Computed values

Q: What does r2SCAN+D3(BJ) give for Ba4MgSe5 [R-3m, No. 166] (remark: doubtful: it includes the strain energy of another functional's geometry)?
A: The energy of formation is -2.1 eV per atom.

Task: estimate the MACE-MPA-0 (machine-learned potential) result for Zr2MoCu [P4/mmm, No. 123].
Answer: energy of formation -0.1 eV per atom